| compound | space group | theory | density [g/cm³] | mean distance to the nearest neighbour [Å] | lattice constant a [Å] | lattice constant c [Å] | mean distance from the Nb site to its 3 nearest neighbours [Å] |
|---|---|---|---|---|---|---|---|
| Ta2NbMoC2 | P3m1 | r2SCAN | 11.74 | 2.167 | 3.108 | 9.720 | 2.184 |